We ran TASK on BaGe3Te4 (space group Pm) (+1.5% biaxial strain in the (100) plane) and found that its hole mass (harmonic mean over directions) is 0.377 m_e.
We ran PBEsol on Pb$_{2}$HgS$_{2}$Cl$_{2}$ (space group C2/m) (+3% biaxial strain parallel to (001), zero out-of-plane strain) and found that its hole mass (harmonic mean over directions) is 1.497 m_e, its energy relative to the unstrained cell is 9.942 meV/atom and its mean in-plane stress, positive in tension is 1.828 GPa.